Simulation summary

amorphous Ga-Zn mixed oxide with a molar Ga-to-Zn ratio of 2:1, Ga atom (with a share of the trapped electrons; neighbours O at 1.88, 1.89 and 1.93 Å; nearest metal Ga at 2.56 Å; 1.65 Å from the defect) at an O vacancy (charge 0; the missing O was bonded to 2 Ga and 1 Zn; nearest metals Ga at 1.4 Å, Ga at 1.6 Å, Zn at 2.4 Å, Ga at 3.1 Å and Ga at 3.3 Å) by LAK ΔSCF on r2SCAN geometries (remark: not checked against measurements; a learned potential made the glass) → ΔBE(Ga 2p) relative to the Ga mean in the defect-free film -0.38 eV
amorphous In-Ga oxide (In:Ga = 2:1), Ga atom (neighbours O at 1.87, 1.91, 1.96 and 2.24 Å; H at 1.64 Å; nearest metal Ga at 2.81 Å; 1.64 Å from the defect) at an O vacancy holding one H (charge +1; as H on metal; the missing O was bonded to 2 In and 2 Ga; nearest metals Ga at 1.8 Å, In at 2.2 Å, Ga at 2.3 Å, In at 2.4 Å and Ga at 3.4 Å) by HSE06 ΔSCF on r2SCAN geometries (remark: not checked against measurements; a learned potential made the glass; the structure isn't a minimum in HSE06; without the cell's charged background, about 0.2 eV higher per unit of positive charge) → ΔBE(Ga 2p) relative to the Ga mean in the defect-free film 0.13 eV
amorphous Ga-Zn mixed oxide with a molar Ga-to-Zn ratio of 1:5, Ga atom (neighbours O at 1.78, 1.80 and 1.81 Å; nearest metal Zn at 2.87 Å; 1.88 Å from the defect) at an O vacancy (charge +2; the missing O was bonded to 2 Ga and 1 Zn; nearest metals Ga at 1.9 Å, Zn at 2.2 Å, Zn at 3.3 Å, Zn at 3.5 Å and Zn at 3.5 Å) by HSE06 ΔSCF on r2SCAN geometries (remark: not checked against measurements; a learned potential made the glass; includes a lasting rearrangement of the glass; without the cell's charged background, about 0.2 eV higher per unit of positive charge) → ΔBE(Ga 2p) relative to the Ga mean in the defect-free film 0.84 eV
amorphous Ga-Zn mixed oxide with a molar Ga-to-Zn ratio of 5:1, Ga atom (neighbours O at 1.80, 1.81, 1.84 and 1.89 Å; nearest metal Ga at 3.13 Å; 2.36 Å from the defect) at interstitial H (charge +1; as a hydroxyl; nearest metals Ga at 2.4 Å, Zn at 2.5 Å, Zn at 2.5 Å, Ga at 2.6 Å and Ga at 2.8 Å) by HSE06 ΔSCF on r2SCAN geometries (remark: not checked against measurements; a learned potential made the glass; without the cell's charged background, about 0.2 eV higher per unit of positive charge) → ΔBE(Ga 2p) relative to the Ga mean in the defect-free film -0.16 eV
a-InGaZnO$_{4}$ at a low density of 5.24 g/cm³, Ga atom (with a share of the trapped electrons; neighbours O at 1.86, 1.93 and 1.93 Å; nearest metal Ga at 2.55 Å; 1.32 Å from the defect) at an O vacancy (charge 0; the missing O was bonded to 2 Ga and 1 Zn; nearest metals Ga at 1.3 Å, Ga at 1.5 Å, Zn at 3.1 Å, Ga at 3.9 Å and In at 3.9 Å) by HSE06 ΔSCF on r2SCAN geometries (remark: not checked against measurements; a learned potential made the glass) → ΔBE(Ga 2p) relative to the Ga mean in the defect-free film -0.45 eV
bixbyite In$_{2}$O$_{3}$ in Ia$\bar{3}$, substitutional hafnium on the indium site adjacent to substitutional gallium on the indium site, charge +1, on the In site with 6 O at 2.18 Å and the In site with 6 O at 2.13 to 2.23 Å, atom: Ga with 6 O at 2.03 to 2.13 Å, part of the defect by HSE06 ΔSCF on r2SCAN geometries (remark: such values missed their lab check, which had only other elements) → Ga 2p core-level binding energy shift relative to substitutional Ga on the In site in charge state 0 0.35 eV
amorphous indium gallium zinc oxide with an atomic ratio of In:Ga:Zn = 1:3:2, Ga atom (neighbours O at 1.83, 1.83 and 1.94 Å; H at 1.55 Å; nearest metal Zn at 2.78 Å; 1.55 Å from the defect) at interstitial H (charge -1; as H on metal; nearest metals Ga at 1.6 Å, Zn at 2.3 Å, Zn at 2.4 Å, Ga at 2.7 Å and Zn at 3.1 Å) by r2SCAN ΔSCF (remark: not checked against measurements; a learned potential made the glass; usually not the lowest form at this charge; without the cell's charged background, about 0.2 eV higher per unit of positive charge) → ΔBE(Ga 2p) relative to the Ga mean in the defect-free film -0.15 eV
amorphous indium gallium zinc oxide with an atomic ratio of In:Ga:Zn = 1:4:1, Ga atom (with a share of the trapped electrons; neighbours O at 1.86, 1.93 and 2.08 Å; nearest metal Ga at 2.42 Å; 3.12 Å from the defect) at an O vacancy holding one H (charge -1; as H on metal; the missing O was bonded to 2 Ga; nearest metals Ga at 1.9 Å, Ga at 2.3 Å, Zn at 2.6 Å, Ga at 2.9 Å and Zn at 3.0 Å) by LAK ΔSCF on r2SCAN geometries (remark: not checked against measurements; a learned potential made the glass; metals trap two of the electrons, and in HSE06 such forms are almost never as stable as charge +1; without the cell's charged background, about 0.2 eV higher per unit of positive charge) → ΔBE(Ga 2p) relative to the Ga mean in the defect-free film -0.17 eV
amorphous Ga-Zn mixed oxide with a molar Ga-to-Zn ratio of 1:2, nearest metal to an H on metal at an O vacancy holding two H (charge 0) by LAK ΔSCF on r2SCAN geometries (remark: not checked against measurements; a learned potential made the glass; some sites include a lasting rearrangement of the glass) → site-averaged Ga 2p CLS (7 Ga sites, site BE minus mean Ga BE in the defect-free film) 0.05 eV, lowest Ga 2p chemical shift from the mean gallium binding energy in the defect-free film (7 sites where the atom is gallium) -0.22 eV, Ga 2p core-level binding energy shift relative to the Ga average in the defect-free film (maximum over 7 sites where the atom is Ga) 0.56 eV, 1σ scatter in ΔE$_{B}$(Ga 2p) over 7 sites where the atom is Ga 0.25 eV, site-averaged Zn 2p CLS (7 Zn sites, site BE minus mean Zn BE in the defect-free film) 0.15 eV, lowest Zn 2p chemical shift from the mean zinc binding energy in the defect-free film (7 sites where the atom is zinc) -0.44 eV
slab of GaN with SiO$_{2}$-covered polar faces, Ga atom (bonded to 2 N at 1.89 to 1.95 Å and 2 O at 1.98 to 2.00 Å; bonded to the added O; 0.8 Å into the GaN from the interface at the Ga face (0001) of GaN) at an N vacancy with added O (charge +1; 1.3 Å into the GaN from the interface at the Ga face (0001) of GaN) in a stack by PBEsol ΔSCF on HSE06 geometries (remark: atoms' shifts narrowly missed their lab check; one small model of the interface) → change in the same atom's Ga 2p binding energy on introducing the defect 0.85 eV, initial-state term of ΔE$_{B}$(Ga 2p) relative to the same atom in the defect-free model 0.76 eV, final-state relaxation contribution to the Ga 2p BE shift vs. the same atom with no defect 0.09 eV
3C-GaP, substitutional oxygen on the phosphorus site adjacent to substitutional nitrogen on the phosphorus site, charge +1, atom: Ga with 1 N at 1.96 Å and 2 P at 2.34 Å, 2.0 Å from the defect by HSE06 ΔSCF on r2SCAN geometries (remark: such values missed their lab check, which had only other elements; one k-point can split like atoms by about 0.3 eV) → E$_{B}$(Ga 2p) − E$_{B}$(Ga 2p, perfect crystal) 1.29 eV
amorphous indium gallium zinc oxide with an atomic ratio of In:Ga:Zn = 1:2:1, Ga atom (with a share of the trapped electrons; neighbours O at 1.86, 1.88 and 1.91 Å; nearest metal In at 2.76 Å; 1.31 Å from the defect) at an O vacancy with one H 3.9 Å away (charge -1; as H on metal; the missing O was bonded to 2 Ga and 1 Zn; the metals nearest to the vacant site are Ga at 1.3 Å, Ga at 2.1 Å, In at 2.1 Å, Ga at 3.3 Å and Ga at 3.4 Å) by r2SCAN ΔSCF (remark: not checked against measurements; a learned potential made the glass; metals trap two of the electrons, and in HSE06 such forms are almost never as stable as charge +1; without the cell's charged background, about 0.2 eV higher per unit of positive charge) → ΔBE(Ga 2p) relative to the Ga mean in the defect-free film -0.52 eV